* BaSrAgGe (barium strontium silver germanide) [R3m]: HSE06 DOS within ~0.2 eV of EF 0.583 states/eV per atom, mean Fermi speed 2.929 10⁵ m/s
* intermetallic IrRhIn₂ [Fm-3m]: TPSS DOS within ~0.2 eV of EF 0.581 states/eV per atom, mean Fermi speed 3.916 10⁵ m/s